Task: estimate the PET-OMat-S (machine-learned potential) result for NaAgB2C2 [P-3m1].
Answer: elastic modulus C11 479.4 GPa, elastic modulus C12 100.6 GPa, elastic modulus C13 49.66 GPa, elastic modulus C33 185.6 GPa and elastic modulus C44 -77.43 GPa

Task: estimate the PBE result for Hf2Ta5C7 [I4/mmm].
Answer: formation energy -0.76 eV per atom

Task: estimate the PET-OMat-S (machine-learned potential) result for MnFe2Pt4Ni5 [P4mm] (uniaxial [001] strain of +1.5%).
Answer: average volume per atom 12.8 A^3/atom

Task: estimate the PBE result for WMoN2 [P3m1].
Answer: electronic density of states near the Fermi level (within about 0.4 eV) 0.398 states/eV per atom